Computed values

(1 1 1) body-centered cubic niobium surface, 9.4 Å film / PBEsol / ⟨d_NN⟩: 2.678 Å / separation of the film's two opposite outermost atomic planes: 7.881 Å / minimum interatomic distance: 2.560 Å
(1 0 1) θ-Al₂Cu surface [I4/mcm], 3.8 Å film / PBE / ⟨d_NN⟩: 2.488 Å / separation of the film's two opposite outermost atomic planes: 2.311 Å / minimum interatomic distance: 2.467 Å
(0 0 1) pyrite-type osmium disulfide surface, 5.6 Å film / r²SCAN / ⟨d_NN⟩: 2.261 Å / separation of the film's two opposite outermost atomic planes: 4.080 Å / minimum interatomic distance: 2.258 Å
(0 1 0) orthorhombic iron tetraboride surface, 7.9 Å film / PBEsol (remark: doubtful) / ⟨d_NN⟩: 1.740 Å / separation of the film's two opposite outermost atomic planes: 7.320 Å / minimum interatomic distance: 1.627 Å
(1 1 1) fcc nickel surface, 8.0 Å film / PBEsol / ⟨d_NN⟩: 2.428 Å / separation of the film's two opposite outermost atomic planes: 5.937 Å / minimum interatomic distance: 2.428 Å
(101̄0) Mg₅Au surface [R32], 7.7 Å film / PBE / ⟨d_NN⟩: 2.795 Å / separation of the film's two opposite outermost atomic planes: 7.020 Å / minimum interatomic distance: 2.713 Å
(0 1 0) Na₂CoSnO₄ surface [C2/m], 7.9 Å film / PBE / ⟨d_NN⟩: 2.065 Å / separation of the film's two opposite outermost atomic planes: 6.421 Å / minimum interatomic distance: 1.795 Å
(1 0 0) NiAgCu₂ surface [I4̄m2], 5.5 Å film / r²SCAN / ⟨d_NN⟩: 2.545 Å / separation of the film's two opposite outermost atomic planes: 3.987 Å / minimum interatomic distance: 2.513 Å
Ga₁₃C₂, slab model of the (0001) surface, about 12 Å thick, with In for the outermost Ga / PBEsol / ⟨d_NN⟩: 2.183 Å / distance between the outermost atomic planes: 11.18 Å / first-neighbor distance from a substitutional site to the film's host atoms: 2.182 Å
(1 1 0) PbGe surface [F4̄3m], 9.1 Å film / PBE / ⟨d_NN⟩: 2.785 Å / separation of the film's two opposite outermost atomic planes: 7.582 Å / minimum interatomic distance: 2.762 Å
Sr2HfSnO6 [I4/m], (100) surface, 5.8 Å film / PBE / ⟨d_NN⟩: 2.102 Å / separation of the film's two opposite outermost atomic planes: 4.948 Å / minimum interatomic distance: 1.933 Å
TaNb2C3 [Immm], (001) surface, 9.5 Å film / PBE / ⟨d_NN⟩: 2.171 Å / separation of the film's two opposite outermost atomic planes: 7.927 Å / minimum interatomic distance: 2.098 Å
(0001) ilmenite nickel titanate surface [R3̄], 9.0 Å film / PBEsol / ⟨d_NN⟩: 1.874 Å / separation of the film's two opposite outermost atomic planes: 6.872 Å / minimum interatomic distance: 1.798 Å
InGaAsSb [R3m], (11-20) surface, 6.6 Å film / PBE / ⟨d_NN⟩: 2.609 Å / separation of the film's two opposite outermost atomic planes: 5.242 Å / minimum interatomic distance: 2.507 Å
(112̄0) TiCu surface [P6̄m2], 5.4 Å film / PBE / ⟨d_NN⟩: 2.492 Å / separation of the film's two opposite outermost atomic planes: 4.162 Å / minimum interatomic distance: 2.413 Å
(112̄0) ferroelectric lithium niobate surface, 5.2 Å film / PBE / ⟨d_NN⟩: 1.878 Å / separation of the film's two opposite outermost atomic planes: 4.407 Å / minimum interatomic distance: 1.781 Å
ScTaGa2Si2 [C2], (100) surface, 6.7 Å film / PBE (remark: doubtful: the cell's symmetry or starting geometry may have kept it from a lower structure) / ⟨d_NN⟩: 2.615 Å / separation of the film's two opposite outermost atomic planes: 4.773 Å / minimum interatomic distance: 2.492 Å
YTi2Ga4 [I4/mmm], (101) surface, 4.2 Å film / LDA / ⟨d_NN⟩: 2.593 Å / separation of the film's two opposite outermost atomic planes: 2.321 Å / minimum interatomic distance: 2.533 Å
(1 0 0) Ti₃CN₂ surface [C2/m], 4.5 Å film / r²SCAN / ⟨d_NN⟩: 2.064 Å / separation of the film's two opposite outermost atomic planes: 3.100 Å / minimum interatomic distance: 2.016 Å
(1 0 0) Na₃Sn surface [I4/mmm], 7.2 Å film / PBEsol / ⟨d_NN⟩: 3.134 Å / separation of the film's two opposite outermost atomic planes: 4.923 Å / minimum interatomic distance: 3.016 Å
(0 0 1) fcc lithium surface, 12.9 Å film / PBEsol / ⟨d_NN⟩: 3.044 Å / separation of the film's two opposite outermost atomic planes: 10.84 Å / minimum interatomic distance: 3.041 Å
In5P4Sb [R3m], (11-20) surface, 8.5 Å film / PBEsol / ⟨d_NN⟩: 2.555 Å / separation of the film's two opposite outermost atomic planes: 7.808 Å / minimum interatomic distance: 2.514 Å
Sn2SeS3 [P-3m1], sheet, 1 layer / PBE+D3(BJ) / ⟨d_NN⟩: 2.610 Å / distance between the outermost atomic planes: 3.292 Å / a: 7.410 Å
(1 1 0) Hf₅C₂N₃ surface [I4/mmm], 6.8 Å film / PBEsol / ⟨d_NN⟩: 2.212 Å / separation of the film's two opposite outermost atomic planes: 4.697 Å / minimum interatomic distance: 2.137 Å